DFT results

Calculations on Cu4In3AuSn4 (space group I-42m) with LAK (remark: doubtful: it includes the strain energy of another functional's geometry) yield a CuInSn–CuAuSn mixing energy (P42/mmc endmembers as reference) of 6.318 meV atom⁻¹.